Crystal  Symmetry  Theory  Remark  min. optical phonon freq. at Γ (imag. as negative) [cm-1]
BaSrBi  Imm2  PBEsol  -  39.63
ZrMoTe8  P422  PET-OMAD-S (machine-learned potential)  -  62.14
CoPdGeSi  P4mm  PBE  -  137.8
ordered In0.8Al0.2P  I-4  PBE  -  75.27
WMoS2Se2  Pm  SevenNet-l3i5+D3(BJ) (machine-learned potential)  -  17.18
TiSiC2  P6_3mc  PET-OMat-S+D3(BJ) (machine-learned potential)  -  96.58
Hf3ZrN4Cl4  Cm  SevenNet-l3i5+D3(BJ) (machine-learned potential)  -  89.05
ordered W0.5Mo0.5O2  Cm  PET-MAD-S 1.6+D3(BJ) (machine-learned potential)  -  204.4
Ni2AsI  P-6m2  LDA  -  91.32
TiVSi4  F222  PET-OMAD-S (machine-learned potential)  -  184.5
TiNbCN  P4/mmm  PET-OMat-S (machine-learned potential)  -  215.3
MgCd3ZnTe5  R3m  PBEsol  -  19.80
HfZr2TiN2  Amm2  PET-OMAD-S (machine-learned potential)  -  -87.23
Co3Ag  Pmmn  EAM (force field)  -  90.40
ordered Sc0.5In0.5N  P3m1  MACE-MPA-0+D3(BJ) (machine-learned potential)  -  111.9
CrPtTe2  P-3m1  PBEsol  -  50.27
Sr2HfZrO6  I4/m  SevenNet-l3i5 (machine-learned potential)  -  -89.35
W3GeSi5  Imm2  PET-MAD-S 1.6 (machine-learned potential)  -  132.5
Ni2GaAs  Pmc2_1  PET-OMat-S (machine-learned potential)  -  91.40
ZrTaB2  R-3m  PBE  -  182.3
NiAgAl2  C2/m  EAM (force field)  doubtful: it relaxed to a cell whose proportions differ from the given one's by over 8%  110.5
Ru2CoNi3Al6  Cmmm  SevenNet-l3i5 (machine-learned potential)  -  110.8
RuFe2Ni  P4/mmm  MACE-MPA-0 (machine-learned potential)  -  135.7
AgCuAl  P3m1  EAM (force field)  -  77.66